bare rutile TiO2(110), recoil ejection of O from the surface, kick along the outward normal to the O atom, which has 2 O-Ti bonds to the surface and is outermost, 1.15 nm² cell at 0 K by r2SCAN -> pre-kick mean O-Ti bond length to the surface 1.83 angstrom, pre-kick Bader charge of the kicked O -1.00 e, mean Bader charge on the bonded Ti neighbors before the kick 2.25 e